Within r²SCAN+rVV10, bis(N,N'-diisopropylacetamidinato)cobalt adsorbed on methylated a-SiO₂ slab modeling SiOCH, bearing 2.8 Si-CH₃ groups and 1.4 OH groups per nm² (cell footprint 1.45 nm²) (remark: one patch of a glass that a learned potential made; the slab may have a lower form) is found to have a minimum N(molecule)–H(surface) distance of 1.75 Å and a net Bader charge on the adsorbed molecule of 0.07 e.